the gas-phase dissociation CF3CF=CHF → CF3CCHF + F (parent molecule: (Z)-1,2,3,3,3-pentafluoropropene) was studied in PBE0-D3(BJ)//ωB97X-D3(BJ) (remark: not checked against measurements), where its bond dissociation energy D_0 equals 5.12 eV. the gas-phase dissociation Ru(CO)(PMe3) → Ru(PMe3) + CO was studied in r²SCAN-D4//ωB97X-D3(BJ) (remark: not checked against measurements; a ground state's spin is unsure), where its bond dissociation energy D_0 equals 2.81 eV. the SnI<sub>2</sub> + Cl channel of gas-phase SnClI<sub>2</sub> dissociation was studied in B2GP-PLYP-D3(BJ)//ωB97X-D3(BJ) (remark: not checked against measurements), where its bond dissociation energy D_0 equals 2.02 eV. the SiFBr + Br channel of gas-phase SiFBr<sub>2</sub> dissociation was studied in CCSD(T)//ωB97X-D3(BJ) (remark: not checked against measurements), where its bond dissociation energy D_0 equals 2.00 eV. Within B2GP-PLYP-D3(BJ)//ωB97X-D3(BJ), the GaH<sub>2</sub>(OH<sub>2</sub>) + H channel of gas-phase GaH<sub>3</sub>(OH<sub>2</sub>) dissociation (remark: not checked against measurements) is found to have a bond dissociation energy D_0 of 3.45 eV. Within B2GP-PLYP-D3(BJ)//ωB97X-D3(BJ), the gas-phase dissociation Fe(CO)(NO) → Fe(NO) + CO (remark: not checked against measurements; a ground state's spin is unsure) is found to have a bond dissociation energy D_0 of 1.20 eV. Within ωB97M-V//ωB97X-D3(BJ), the TaF<sub>4</sub>(OH<sub>2</sub>) + F channel of gas-phase TaF<sub>5</sub>(OH<sub>2</sub>) dissociation (remark: not checked against measurements) is found to have a bond dissociation energy D_0 of 6.22 eV. Within PBE0-D3(BJ)//ωB97X-D3(BJ), the dissociation of gaseous MnH(CO)<sub>4</sub> into MnH(CO)<sub>3</sub> and CO (remark: not checked against measurements; the double hybrid and the other functionals disagree; a ground state's spin is unsure) is found to have a bond dissociation energy D_0 of 1.46 eV. Within r²SCAN-D4//ωB97X-D3(BJ), the MoHCl + Cl channel of gas-phase MoHCl<sub>2</sub> dissociation (remark: not checked against measurements) is found to have a bond dissociation energy D_0 of 4.01 eV. the gas-phase dissociation GeH2I2 → GeH2I + I was studied in B2GP-PLYP-D3(BJ)//ωB97X-D3(BJ) (remark: not checked against measurements), where its bond dissociation energy D_0 equals 2.73 eV. the gas-phase dissociation MoO2Cl(OtBu) → MoO2(OtBu) + Cl was studied in PBE0-D3(BJ)//ωB97X-D3(BJ) (remark: not checked against measurements), where its bond dissociation energy D_0 equals 4.31 eV. Within PBE0-D3(BJ)//ωB97X-D3(BJ), the reaction AlCl(NH3)(g) → Al(NH3)(g) + Cl(g) (remark: not checked against measurements; a structure keeps a stray imaginary mode) is found to have a bond dissociation energy D_0 of 5.04 eV. the gas-phase dissociation MoOCl(NEt2) → MoOCl + NEt2 was studied in B2GP-PLYP-D3(BJ)//ωB97X-D3(BJ) (remark: not checked against measurements; a ground state's spin is unsure), where its bond dissociation energy D_0 equals 3.53 eV. the gas-phase dissociation GaH2(NHtBu) → GaH2 + NHtBu was studied in PBE0-D3(BJ)//ωB97X-D3(BJ) (remark: not checked against measurements), where its bond dissociation energy D_0 equals 3.58 eV. Within r²SCAN-D4//ωB97X-D3(BJ), the gas-phase dissociation AsH2(NHtBu) → AsH(NHtBu) + H (remark: not checked against measurements) is found to have a bond dissociation energy D_0 of 2.73 eV. Within B2GP-PLYP-D3(BJ)//ωB97X-D3(BJ), the gas-phase dissociation SiMe(SiH3) → Si(SiH3) + CH3 (remark: not checked against measurements) is found to have a bond dissociation energy D_0 of 2.97 eV. Within PBE0-D3(BJ)//ωB97X-D3(BJ), the Te(SiH<sub>3</sub>) + H channel of gas-phase TeH(SiH<sub>3</sub>) dissociation (remark: not checked against measurements) is found to have a bond dissociation energy D_0 of 2.65 eV. the gas-phase dissociation InCl2(dmae) → InCl2 + dmae (dmae: 2-dimethylaminoethoxo) was studied in B2GP-PLYP-D3(BJ)//ωB97X-D3(BJ) (remark: not checked against measurements), where its bond dissociation energy D_0 equals 4.18 eV. the dissociation of gaseous Rh(CO)(NO) into Rh(NO) and CO was studied in B2GP-PLYP-D3(BJ)//ωB97X-D3(BJ) (remark: not checked against measurements), where its bond dissociation energy D_0 equals 1.83 eV. bond scission in a free Ir(NH<sub>2</sub>) molecule yielding Ir and NH<sub>2</sub> was studied in r²SCAN-D4//ωB97X-D3(BJ) (remark: not checked against measurements), where its bond dissociation energy D_0 equals 3.20 eV. Within ωB97M-V//ωB97X-D3(BJ), the gas-phase dissociation ZnCl(OEt) → ZnCl + OEt (remark: not checked against measurements; a structure keeps a stray imaginary mode) is found to have a bond dissociation energy D_0 of 3.45 eV. the gas-phase dissociation PdCl2(PMe3) → PdCl2 + PMe3 was studied in ωB97M-V//ωB97X-D3(BJ) (remark: not checked against measurements), where its bond dissociation energy D_0 equals 3.05 eV. the gas-phase dissociation ZnEt2(AsH3) → ZnEt(AsH3) + C2H5 was studied in ωB97M-V//ωB97X-D3(BJ) (remark: not checked against measurements), where its bond dissociation energy D_0 equals 2.87 eV. Within ωB97M-V//ωB97X-D3(BJ), the gas-phase dissociation InF3(OMe2) → InF3 + Me2O (remark: not checked against measurements) is found to have a bond dissociation energy D_0 of 1.19 eV.